DFT results

## Q³ α-cristobalite SiO2(101) surface (4.9 SiOH nm⁻²), band of the rock of CH3 bonded to N (mixed with the bend of OH bonded to Si; the higher in wavenumber of 2 such; one mode per cell) at the reacting site after the step O-HfCl3* + MeNH2 → O-HfCl2(NHMe)* + HCl (earlier: HfCl4 binds at O-H and loses Cl as HCl), slab model with a cell area of 1.6 nm²
PBEsol results
remark: not checked against measurements; another conformer than in r2SCAN+rVV10; the product may have lower forms; rough, from few k-points
absolute IR intensity A per cell (E ∥ surface, both directions summed): 43 km/mol

## (0001) surface of β-Si3N4 bearing 6.0 OH and 6.0 NH per square nanometer, band of the N-H stretch of hydrogen-bonded NH bonded to two Si (one mode per cell) at the reacting site before the step O-H* + Hf(NMe2)4 → O-Hf(NMe2)3* + HNMe2, slab model with a cell area of 1.5 nm²
PBEsol results
remark: not checked against measurements; rough, from few k-points
absolute IR intensity A per cell (E ∥ surface, both directions summed): 550 km/mol

## (2×1) phase of H-covered Si(001), band of the bend of SiH bonded to three Si (4 modes per cell) at the reacting site before the step BH3(g) + H* → BH2* + H2(g) (at a surface Si atom), slab model with a cell area of 2.4 nm²
r2SCAN+rVV10 results
remark: not checked against measurements
infrared band strength per cell for out-of-plane polarisation: 0.4 km/mol

## hydroxylated α-Al2O3(0001), with 15.3 bridging OH per nm², band of the bend of OH bonded to two Al (the highest in wavenumber of 4 such; one mode per cell) at the reacting site before the step Ru(chd)(CO)3 → Ru(chd)(CO)2* + CO (chd = 1,3-cyclohexadiene), 1.4 nm² cell
r2SCAN+rVV10 results
remark: not checked against measurements
infrared band strength per cell for out-of-plane polarisation: 13 km/mol

## bare monoclinic HfO2(-111), band of the rock of CH3 bonded to Si (mixed with the antisymmetric Si-C stretch of CH3 bonded to Si; the 2nd highest in wavenumber of 3 such; 2 modes per cell) at the reacting site after the step SiMe3Cl → SiMe3* + Cl*, 1.3 nm² cell
PBEsol results
remark: not checked against measurements; the product may have lower forms
infrared band strength per cell for out-of-plane polarisation: 0.6 km/mol

## (2×2)-O/Ru(0001), 0.25 ML in hcp hollow sites, band of the Ru-O stretch of O bonded to Hf and three Ru (3 modes per cell) at the reacting site after the step Hf(NMe2)4 → Hf(NMe2)3* + NMe2*, slab model with a cell area of 1.0 nm²
PBEsol results
remark: not checked against measurements; the product may have lower forms
infrared band strength per cell for out-of-plane polarisation: 7.8 km/mol

## NH2/H-terminated AlN(10-10) (one NH2 on each surface Al, one H on each surface N), band of the Al-N stretch of NH bonded to Al and Mo (mixed with the Mo-N stretch of NH bonded to Al and Mo; one mode per cell) at the reacting site after the step N-H* + MoO2Cl2 → N-MoO2Cl* + HCl, slab model with a cell area of 0.9 nm²
r2SCAN+rVV10 results
remark: not checked against measurements; the product may have lower forms
infrared band strength per cell for out-of-plane polarisation: 69 km/mol